First-principles data

MnBa₂TeO₆ in Fm-3m by DFT-r2SCAN (remark: doubtful: two programs disagree under PBEsol) → mean bond length between the Te site and its 6 nearest neighbours 1.942 Å
CdSiCl₆ in R-3 by DD-r2SCANH → calculated minimum vertical band gap 4.845 eV
GaBi4Se7 in P-3m1 by r2SCAN+SOC → density of states N(E) averaged over approximately E_F ± 0.4 eV 0.259 states/eV per atom
C₄H₁₀Br₂CuN₁₀ in P-1 by HSE06+D3(BJ) (remark: doubtful) → m_e* 7.53 m₀